| Crystal | Space group | Case | Functional | Remark | Substitution energy [eV] |
|---|---|---|---|---|---|
| In4Ga3AlN8 | Cmm2 | Si substituting for In (site 3 of 3), 1 in 8 | r2SCAN+D3(BJ) | doubtful: it includes the strain energy of another functional's geometry | -1.49 |
| FeNiPt<sub>2</sub> | P4/mmm, tetragonal | Cd<sub>Fe</sub> defect, 1 in 8 | DFT (r2SCAN) | - | 0.34 |
| C<sub>2</sub>InPTi<sub>4</sub> | P-6m2, hexagonal | Mg<sub>Ti</sub> defect (site 2 of 2), 1 in 16 | hybrid DFT (HSE06) | - | 2.45 |
| SeSn<sub>3</sub>Te<sub>2</sub> | P-3m1, trigonal | As<sub>Se</sub> defect, 1 in 4 | DFT (r2SCAN) | doubtful | 0.71 |
| awaruite (FeNi<sub>3</sub>) | - | Pb<sub>Ni</sub> defect, 1 in 24 | DFT (r2SCAN) | doubtful: it includes the strain energy of another functional's geometry | 2.43 |
| HfSe<sub>2</sub>Te<sub>2</sub>Zr | P3m1, trigonal | In<sub>Zr</sub> defect (site 1 of 2), 1 in 6 | PET-OMAD-S (machine-learned potential) | doubtful: it includes the strain energy of another functional's geometry | 2.98 |
| In<sub>9</sub>Rh<sub>2</sub> | P2<sub>1</sub>/c, monoclinic | Pt<sub>Rh</sub> defect, 1 in 8 | r2SCAN+rVV10 | - | 0.06 |
| Ag<sub>4</sub>Al<sub>6</sub>Ca | P-6m2, hexagonal | Cu<sub>Ag</sub> defect (9-fold site), 1 in 12 | hybrid DFT (HSE06) | doubtful: it includes the strain energy of another functional's geometry | -0.62 |